DFT results

reduced-density amorphous InGaZnO4 (ρ = 5.53 g cm⁻³), O atom (bonded to 2 In and 1 Zn; 3.41 Å from the defect) at an O vacancy holding one H (charge -1; as H on metal; the missing O was bonded to 3 In and 1 Ga; nearest metals Ga at 1.9 Å, In at 2.6 Å, In at 2.7 Å, In at 3.1 Å and Ga at 3.2 Å); LAK on r²SCAN geometries (remark: such values missed their lab check; a learned potential made the glass; metals trap two of the electrons, and in HSE06 such forms are almost never as stable as charge +1; includes a lasting rearrangement of the glass); nuclear quadrupole coupling constant C_Q of ¹⁷O: 4.40 MHz
a-SiO2 slab with 4.1 surface OH per nm², reaction [C4H9O3P]H* + MoCl5 → [C4H9O3P]MoCl4* + HCl at a full inhibitor layer of butylphosphonic acid (bound by BuPO3H2 + OH* → PC4H10O3* + H2O; 3.4 per nm²), supercell area of 1.45 nm²; rev-vdW-DF2//r²SCAN+rVV10 (remark: not checked against measurements; an unconfirmed saddle; one patch of a glass that a learned potential made; the slab has a lower form); transition-state energy relative to the separated reactants: 0.13 eV; surface reaction barrier starting from the adsorbed state: 0.76 eV